Computed values

a regular Si-Si bond with added 2 H near the interface of Si4O5N2 on Si(001) (1.0 Å into the Si from interface 1) was studied in r2SCAN meta-GGA (remark: one site in one model; not checked against measurements), where its binding energy (positive if bound) relative to 2 separate atoms of interstitial H 5.5 Å into the Si (Fermi level at the VBM of Si) equals 1.89 eV, its binding energy (positive if bound) relative to 2 separate atoms of interstitial H 5.5 Å into the Si (Fermi level at mid-gap of Si) equals 2.64 eV and its binding energy (positive if bound) relative to 2 separate atoms of interstitial H 5.5 Å into the Si (Fermi level at the CBM of Si) equals 2.78 eV.